- W2Mo2S5Se3 (space group P3m1), neutral vacancy on the tungsten sublattice (site 1 of 2), 36-site supercell: LDA maximum local spin moment 0.000 Bohr magnetons
- ZrSiC2 (space group P63mc), (10-10) facet, 8.5 Å thick film: LDA electron affinity χ 3.22 eV
- Ti5VO10 (space group Amm2): PBE (remark: doubtful: it includes the strain energy of another functional's geometry) heat of formation -2.84 eV per atom
- CrB-type NiB, (001) facet, 7.4 Å thick film: LDA calculated energy band gap 0.00 eV [experimental value: bulk NiB (Cmcm): band gap 0 eV (metallic, no gap)]
- B2TaNbO8 (space group I-4m2): PBE speed of sound (longitudinal, polycrystalline) 8.474 km/s, speed of sound (shear waves, polycrystal) 4.840 km/s, Debye temperature from elastic constants 767.8 K
- MnP-type IrSi (space group Pnma), (001) surface, 6.3 Å film: PBEsol density of electronic states g(E) within roughly 0.2 eV on either side of the Fermi level 0.440 states/eV per atom
- ZrSn3S8 (space group C2/m), neutral hydrogen at an interstitial site, 24-site supercell: PBE+D3(BJ) greatest distance moved by any host atom 0.160 angstrom
- Al2PAs (space group R-3m): PBE cell length a 3.637 angstrom, c-axis length 18.27 angstrom
- GeTiO3 (space group R-3), free-standing 2D crystal, 2 monolayers: rev-vdW-DF2 ionization potential 5.55 eV
- YSc2N3 (space group I4/mmm), O substituting for N (next to 5 Sc and 1 Y), 1 in 15: LDA ΔE_sub -3.33 eV
- HfInC2 (space group P2/m): PBEsol V/N 13.0 A^3/atom
- Hf3Ti2Se6Te4 (space group P3m1), neutral vacancy on the hafnium sublattice (site 3 of 3), 45-site supercell, all Δμ = 0 relative to the elemental phases: PBE+D3(BJ) ΔE_f 4.37 eV
- SiGe3O8 (space group C2): r2SCAN cell length a 7.047 angstrom, b-axis length 7.040 angstrom, c-axis length 7.026 angstrom
- Hf3Ti2Ga3 (space group P63/mcm): r2SCAN (remark: doubtful: the average over energy may be far from the value at the Fermi level itself, and can even change the other way) density of electronic states g(E) within roughly 0.4 eV on either side of the Fermi level 0.787 states/eV per atom
- InGaZnO4 (space group R3m), (11-20) surface, 6.7 Å film: PBE specific surface energy 0.93 J/m2
- TaNbC2 (space group P3), neutral Ta vacancy (site 1 of 3), 36-atom cell: r2SCAN density of electronic states g(E) within roughly 0.4 eV on either side of the Fermi level 0.296 states/eV per atom
- Ca2Au2Pb (space group P4/mbm): r2SCAN (remark: doubtful) density of electronic states g(E) within roughly 0.2 eV on either side of the Fermi level 0.364 states/eV per atom
- MnPdGe, (10-10) film, about 10 Å thick, with Hf for the outermost Pd: r2SCAN density of electronic states g(E) within roughly 0.2 eV on either side of the Fermi level 0.510 states/eV per atom, DOS spin polarization near E_F -6.06 %, maximum local spin moment 3.727 Bohr magnetons
- Ga3AsSb2 (space group I-4m2), (100) facet, 8.5 Å thick film: LDA ionization potential 4.78 eV
- PbBr2 (space group R-3m), free-standing 2D crystal, number of layers: 1: HSE06 ionization potential 7.75 eV
- Mg7ZnO8 (space group C2/m), neutral oxygen self-interstitial, 32-site supercell, all Δμ = 0 relative to the elemental phases: LDA (remark: doubtful: it includes the strain energy of another functional's geometry) ΔE_f 1.49 eV
- ZrTiN2 (space group R-3m), neutral vacancy on the nitrogen sublattice (next to 6 Zr), 32-site supercell: r2SCAN density of electronic states g(E) within roughly 0.4 eV on either side of the Fermi level 0.364 states/eV per atom
- zinc-blende CuCl, (110) facet, 16.9 Å thick film: PBEsol electron affinity χ 4.04 eV
- Ba2BiSb2 (space group Immm): MACE-MPA-0 (machine-learned potential) heat of formation -0.85 eV per atom